| Formula | Symmetry | Theory | Result |
|---|---|---|---|
| Rb2LiNp3O12 | R-3m, no. 166 | r²SCAN shifted to the HSE06 gap | static index of refraction (electronic only) 2.07; high-frequency dielectric constant 4.28; optical constant n at 589 nm 2.18; static electronic birefringence 0.136; double refraction for 589 nm light 0.232; Abbe number Vd 11 |
| NaGaUCl6 | P-31c | r²SCAN+U shifted to the HSE06 gap | static index of refraction (electronic only) 1.78; high-frequency dielectric constant 3.17; optical constant n at 589 nm 1.83; static electronic birefringence 0.011; double refraction for 589 nm light 0.012; Abbe number Vd 21 |
| C14H13N3O | P21, no. 4 | r²SCAN+rVV10 shifted to the HSE06 gap | static index of refraction (electronic only) 1.81; high-frequency dielectric constant 3.29; optical constant n at 589 nm 1.88; static electronic birefringence 0.280; double refraction for 589 nm light 0.330; Abbe number Vd 16 |
| BaBiO2(NO3) | Cm, no. 8 | r²SCAN shifted to the HSE06 gap | static index of refraction (electronic only) 1.87; high-frequency dielectric constant 3.49; optical constant n at 589 nm 1.92; static electronic birefringence 0.028; double refraction for 589 nm light 0.036; Abbe number Vd 24 |
| CaBiO2I | Cmcm, no. 63 | r²SCAN shifted to the HSE06 gap | static index of refraction (electronic only) 2.19; high-frequency dielectric constant 4.79; optical constant n at 589 nm 2.27; static electronic birefringence 0.095; double refraction for 589 nm light 0.107; Abbe number Vd 20 |
| Ca2Al2Sn2O9 | Pbcn, no. 60 | r²SCAN shifted to the HSE06 gap | static index of refraction (electronic only) 1.79; high-frequency dielectric constant 3.19; optical constant n at 589 nm 1.81; static electronic birefringence 0.037; double refraction for 589 nm light 0.039; Abbe number Vd 47 |
| FePSe | P21/c | r²SCAN shifted to the HSE06 gap | static index of refraction (electronic only) 3.82; high-frequency dielectric constant 14.6; optical constant n at 589 nm 4.71; static electronic birefringence 0.148; double refraction for 589 nm light 0.599; direct-transition absorption onset at α = 1 × 10⁴ cm⁻¹ 2.16 eV |
| Ba2TiNbS6 | R-3m | r²SCAN shifted to the HSE06 gap | static index of refraction (electronic only) 3.67; high-frequency dielectric constant 13.4; optical constant n at 589 nm 3.01; static electronic birefringence 0.823; double refraction for 589 nm light 0.353; direct-transition absorption onset at α = 1 × 10⁴ cm⁻¹ 0.82 eV |
| Ag2MnAuCl8 | P-1 | r²SCAN+U shifted to the HSE06 gap | static index of refraction (electronic only) 2.52; high-frequency dielectric constant 6.35; optical constant n at 589 nm 2.75; static electronic birefringence 0.886; double refraction for 589 nm light 1.483; direct-transition absorption onset at α = 1 × 10⁴ cm⁻¹ 1.21 eV |
| Sr2La2CoW2O12 | R-3m | r²SCAN+U shifted to the HSE06 gap | static index of refraction (electronic only) 2.20; high-frequency dielectric constant 4.83; optical constant n at 589 nm 2.27; static electronic birefringence 0.071; double refraction for 589 nm light 0.086; Abbe number Vd 20 |
| Li7N2Br | Cmmm, no. 65 | r²SCAN shifted to the HSE06 gap | static index of refraction (electronic only) 2.02; high-frequency dielectric constant 4.10; optical constant n at 589 nm 2.15; static electronic birefringence 0.033; double refraction for 589 nm light 0.029; Abbe number Vd 10 |
| NaAuNpSe3 | Cmcm, no. 63 | r²SCAN+rVV10 shifted to the HSE06 gap | static index of refraction (electronic only) 2.85; high-frequency dielectric constant 8.13; optical constant n at 589 nm 3.08; static electronic birefringence 0.325; double refraction for 589 nm light 0.415; direct-transition absorption onset at α = 1 × 10⁴ cm⁻¹ 1.69 eV |
| CeScS3 | Pnma, no. 62 | r²SCAN shifted to the HSE06 gap | static index of refraction (electronic only) 2.45; high-frequency dielectric constant 5.99; optical constant n at 589 nm 2.57; static electronic birefringence 0.043; double refraction for 589 nm light 0.048; Abbe number Vd 14 |
| CuPuF6 | P-1, no. 2 | r²SCAN shifted to the HSE06 gap | static index of refraction (electronic only) 1.62; high-frequency dielectric constant 2.62; optical constant n at 589 nm 1.66; static electronic birefringence 0.077; double refraction for 589 nm light 0.088; Abbe number Vd 21 |
| high-temperature tetragonal La2NiO4 | - | r²SCAN+U shifted to the HSE06 gap | static index of refraction (electronic only) 2.16; high-frequency dielectric constant 4.65; optical constant n at 589 nm 2.21; static electronic birefringence 0.087; double refraction for 589 nm light 0.091; Abbe number Vd 30 |
| BaCuAs | P213 | r²SCAN+rVV10 shifted to the HSE06 gap | static index of refraction (electronic only) 3.50; high-frequency dielectric constant 12.2; optical constant n at 589 nm 4.04; direct-transition absorption onset at α = 1 × 10⁴ cm⁻¹ 1.70 eV; calculated excess of the optical onset over the energy gap 0.30 eV; direct-transition absorption onset at α = 10 × 10⁴ cm⁻¹ 1.72 eV |
| K3Pu(PO4)2 | P21/m, no. 11 | r²SCAN shifted to the HSE06 gap | static index of refraction (electronic only) 1.63; high-frequency dielectric constant 2.64; optical constant n at 589 nm 1.64; static electronic birefringence 0.008; double refraction for 589 nm light 0.009; Abbe number Vd 71 |
| Rb4NaCuO2Se | P4/mmm, no. 123 | r²SCAN+rVV10 shifted to the HSE06 gap | static index of refraction (electronic only) 1.78; high-frequency dielectric constant 3.17; optical constant n at 589 nm 1.86; static electronic birefringence 0.021; double refraction for 589 nm light 0.029; direct-transition absorption onset at α = 1 × 10⁴ cm⁻¹ 3.10 eV |
| CaY2Te4 | P2/m, no. 10 | r²SCAN shifted to the HSE06 gap+SOC | static index of refraction (electronic only) 2.72; high-frequency dielectric constant 7.41; optical constant n at 589 nm 3.26; static electronic birefringence 0.157; double refraction for 589 nm light 0.427; direct-transition absorption onset at α = 1 × 10⁴ cm⁻¹ 2.24 eV |
| NiRhF6 | Fm-3m, no. 225 | r²SCAN+U shifted to the HSE06 gap | static index of refraction (electronic only) 1.70; high-frequency dielectric constant 2.89; optical constant n at 589 nm 1.83; direct-transition absorption onset at α = 1 × 10⁴ cm⁻¹ 2.10 eV; calculated excess of the optical onset over the energy gap 0.12 eV; direct-transition absorption onset at α = 10 × 10⁴ cm⁻¹ 3.50 eV |
| Mg3PN | Pm-3m | r²SCAN shifted to the HSE06 gap | static index of refraction (electronic only) 2.77; high-frequency dielectric constant 7.65; optical constant n at 589 nm 3.04; direct-transition absorption onset at α = 1 × 10⁴ cm⁻¹ 2.52 eV; calculated excess of the optical onset over the energy gap 0.02 eV; direct-transition absorption onset at α = 10 × 10⁴ cm⁻¹ 3.12 eV |
| Rb2KPbF8 | P2/m, no. 10 | r²SCAN shifted to the HSE06 gap | static index of refraction (electronic only) 1.45; high-frequency dielectric constant 2.12; optical constant n at 589 nm 1.47; static electronic birefringence 0.111; double refraction for 589 nm light 0.130; Abbe number Vd 38 |
| LaCeO2Se | P3m1 | r²SCAN shifted to the HSE06 gap | static index of refraction (electronic only) 2.17; high-frequency dielectric constant 4.69; optical constant n at 589 nm 2.26; static electronic birefringence 0.024; double refraction for 589 nm light 0.001; direct-transition absorption onset at α = 1 × 10⁴ cm⁻¹ 2.73 eV |
| LiVRuSi | F-43m, no. 216 | r²SCAN shifted to the HSE06 gap | static index of refraction (electronic only) 5.06; high-frequency dielectric constant 25.6; optical constant n at 589 nm 5.16; direct-transition absorption onset at α = 1 × 10⁴ cm⁻¹ 1.47 eV; calculated excess of the optical onset over the energy gap 0.49 eV; direct-transition absorption onset at α = 10 × 10⁴ cm⁻¹ 1.49 eV |
| C12H12N4S2 | P21/c, no. 14 | r²SCAN+rVV10 shifted to the HSE06 gap | static index of refraction (electronic only) 1.84; high-frequency dielectric constant 3.37; optical constant n at 589 nm 1.89; static electronic birefringence 0.403; double refraction for 589 nm light 0.451; Abbe number Vd 21 |
| Mg(VO)2(PO4)2 | C2, no. 5 | r²SCAN+U shifted to the HSE06 gap | static index of refraction (electronic only) 1.74; high-frequency dielectric constant 3.03; optical constant n at 589 nm 1.76; static electronic birefringence 0.119; double refraction for 589 nm light 0.125; Abbe number Vd 43 |
| Ba3MgSn2 | Ibam | r²SCAN shifted to the HSE06 gap | static index of refraction (electronic only) 3.96; high-frequency dielectric constant 15.7; optical constant n at 589 nm 3.59; static electronic birefringence 0.435; double refraction for 589 nm light 0.569; direct-transition absorption onset at α = 1 × 10⁴ cm⁻¹ 0.80 eV |
| Na2AgCeBr8 | P-1 | r²SCAN+rVV10 shifted to the HSE06 gap | static index of refraction (electronic only) 2.14; high-frequency dielectric constant 4.58; optical constant n at 589 nm 2.53; static electronic birefringence 0.284; double refraction for 589 nm light 0.993; direct-transition absorption onset at α = 1 × 10⁴ cm⁻¹ 1.25 eV |
| Cs5GaBr6 | C2/m, no. 12 | r²SCAN+rVV10 shifted to the HSE06 gap | static index of refraction (electronic only) 1.72; high-frequency dielectric constant 2.95; optical constant n at 589 nm 1.76; static electronic birefringence 0.003; double refraction for 589 nm light 0.003; Abbe number Vd 26 |
| SrFeO3 | P21/m | r²SCAN+U shifted to the HSE06 gap | static index of refraction (electronic only) 2.36; high-frequency dielectric constant 5.57; optical constant n at 589 nm 2.45; static electronic birefringence 0.719; double refraction for 589 nm light 0.894; direct-transition absorption onset at α = 1 × 10⁴ cm⁻¹ 1.93 eV |
| Bi2O2(SO3) | P1, no. 1 | r²SCAN shifted to the HSE06 gap+SOC | static index of refraction (electronic only) 2.28; high-frequency dielectric constant 5.22; optical constant n at 589 nm 2.40; static electronic birefringence 0.157; double refraction for 589 nm light 0.225; Abbe number Vd 14 |
| RbTl2ScBr6 | R-3, no. 148 | r²SCAN+rVV10 shifted to the HSE06 gap | static index of refraction (electronic only) 1.92; high-frequency dielectric constant 3.68; optical constant n at 589 nm 1.98; static electronic birefringence 0.009; double refraction for 589 nm light 0.009; Abbe number Vd 20 |